Computed values

DFT (PBE) run on ZnZr2 (I4/mmm, No. 139) finished: D(E) averaged from about 0.2 eV below to about 0.2 eV above EF = 1.082 states/eV per atom, mean Fermi speed = 3.311 10⁵ m/s
DFT (PBE) run on PbB2GeO6 (R-3), -1.5% biaxial strain in the (0001) plane, other dimensions held (remark: doubtful) finished: ΔE vs. the undeformed cell = 6.388 meV atom⁻¹